DFT results

Cs3Lu2Cl9 (R-3c)
functional: r2SCAN+SOC
valence spin splitting: 0.00 meV
valence spin splitting coefficient α: 0.00 eV Å
conduction spin splitting: 0.00 meV
conduction spin splitting coefficient α: 0.00 eV Å

ZrIn2Br6 (P4/mnc)
functional: r2SCAN+SOC
valence spin splitting: 0.00 meV
valence spin splitting coefficient α: 0.00 eV Å
conduction spin splitting: 0.00 meV
conduction spin splitting coefficient α: 0.00 eV Å

C21H28N2O6 (P1)
functional: r2SCAN+SOC
valence spin splitting: 0.00 meV
conduction spin splitting: 0.00 meV

LiICl4 (P21/c)
functional: r2SCAN+SOC
valence spin splitting: 0.00 meV
valence spin splitting coefficient α: 0.00 eV Å
conduction spin splitting: 0.00 meV
conduction spin splitting coefficient α: 0.00 eV Å

SnCsAsBr6 (P312)
functional: r2SCAN+SOC
valence spin splitting: 60 meV
conduction spin splitting: 0.00 meV
conduction spin splitting coefficient α: 0.09 eV Å

La5NaSe8 (I-4)
functional: r2SCAN+SOC
valence spin splitting: 0.00 meV
conduction spin splitting: 0.00 meV

Zn2KRbSb2 (P-3m1)
functional: r2SCAN+SOC
valence spin splitting: 0.00 meV
valence spin splitting coefficient α: 0.00 eV Å
conduction spin splitting: 0.00 meV
conduction spin splitting coefficient α: 0.00 eV Å

La2OS2 (P2_1/c)
functional: r2SCAN+SOC
valence spin splitting: 0.00 meV
valence spin splitting coefficient α: 0.00 eV Å
conduction spin splitting: 0.00 meV
conduction spin splitting coefficient α: 0.00 eV Å

C13H13AgN2O2S (P-1)
functional: r2SCAN+SOC
valence spin splitting: 0.00 meV
valence spin splitting coefficient α: 0.00 eV Å
conduction spin splitting: 0.00 meV
conduction spin splitting coefficient α: 0.00 eV Å

RbICl2 (R-3m)
functional: r2SCAN+SOC
valence spin splitting: 0.00 meV
valence spin splitting coefficient α: 0.00 eV Å
conduction spin splitting: 0.00 meV
conduction spin splitting coefficient α: 0.00 eV Å

Cs6ZnCl8 (R-3)
functional: r2SCAN+SOC
valence spin splitting: 0.00 meV
valence spin splitting coefficient α: 0.00 eV Å
conduction spin splitting: 0.00 meV
conduction spin splitting coefficient α: 0.00 eV Å

CoAgS2 (P6_3/mmc)
functional: r2SCAN+SOC
valence spin splitting: 0.00 meV
valence spin splitting coefficient α: 0.00 eV Å
conduction spin splitting: 0.00 meV
conduction spin splitting coefficient α: 0.00 eV Å

Ta3O6N (Cm)
functional: r2SCAN+SOC
valence spin splitting: 12 meV
conduction spin splitting: 0.00 meV
conduction spin splitting coefficient α: 0.06 eV Å

La5LiSi4ON10 (P1)
functional: r2SCAN+SOC
valence spin splitting: 6 meV
conduction spin splitting: 2 meV

La2SnBr8 (C2/m)
functional: r2SCAN+SOC
valence spin splitting: 0.00 meV
valence spin splitting coefficient α: 0.00 eV Å
conduction spin splitting: 0.00 meV
conduction spin splitting coefficient α: 0.00 eV Å

ThSrBa2Se7 (Imm2)
functional: r2SCAN+SOC
valence spin splitting: 72 meV
conduction spin splitting: 0.00 meV
conduction spin splitting coefficient α: 0.08 eV Å

Ag2NaSbS4 (I-42m)
functional: r2SCAN+SOC
valence spin splitting: 6 meV
valence spin splitting coefficient α: 0.19 eV Å
conduction spin splitting: 0.00 meV

Ga2InCsCl8 (P-3)
functional: r2SCAN+SOC
valence spin splitting: 0.00 meV
valence spin splitting coefficient α: 0.00 eV Å
conduction spin splitting: 0.00 meV
conduction spin splitting coefficient α: 0.00 eV Å

PbFr2O3 (Cmcm)
functional: r2SCAN+SOC
valence spin splitting: 0.00 meV
valence spin splitting coefficient α: 0.00 eV Å
conduction spin splitting: 0.00 meV
conduction spin splitting coefficient α: 0.00 eV Å

Li2TeO3 (C2/c)
functional: r2SCAN+SOC
valence spin splitting: 0.00 meV
valence spin splitting coefficient α: 0.00 eV Å
conduction spin splitting: 0.00 meV
conduction spin splitting coefficient α: 0.00 eV Å

SrBaSiO4 (P2_12_12_1)
functional: r2SCAN+SOC
valence spin splitting: 4 meV
conduction spin splitting: 0.00 meV

TiCs2Te3 (Cmcm)
functional: r2SCAN+SOC
valence spin splitting: 0.00 meV
valence spin splitting coefficient α: 0.00 eV Å
conduction spin splitting: 0.00 meV
conduction spin splitting coefficient α: 0.00 eV Å

Ag2TlRbCl6 (R3)
functional: r2SCAN+SOC
valence spin splitting: 30 meV
conduction spin splitting: 0.00 meV

AcCO (C2/m)
functional: r2SCAN+SOC
valence spin splitting: 0.00 meV
valence spin splitting coefficient α: 0.00 eV Å
conduction spin splitting: 0.00 meV
conduction spin splitting coefficient α: 0.00 eV Å